Computed values

1. splitting of adsorbed H<sub>2</sub> into 2 adsorbed hydrogen atoms on the iridium (211) surface bearing 2.2 acetylacetonate groups per square nanometer, 1.82 nm² cell, acac: acetylacetonate: harmonic transition-state theory on optB88-vdW//rev-vdW-DF2 (remark: the same calculation in rev-vdW-DF2 missed its lab check on clean surfaces' barriers; the saddle is mainly another motion than the bond's breaking) log10 of the site-normalized backward rate constant in s⁻¹ at unit coverages, 300 °C 5.8, log10(s<sub>r</sub>) at 300 °C, with s<sub>r</sub> the reactive sticking coefficient without blocking by the layer -2.3